Computed values

Y3Ag2PdSi2Ge in Amm2 was studied in DFT-LDA (remark: doubtful: it includes the strain energy of another functional's geometry), where its energy of mixing from Y3Ag3Si2Ge and Y3Pd3Si2Ge in the P-62m structure equals 3.602 meV/atom.
Within DFT (PBEsol), the (100) face of Si3Ge2Sn in I-4m2 (6.0-Å-thick slab passivated with hydrogen) is found to have an ionization potential of 4.42 eV.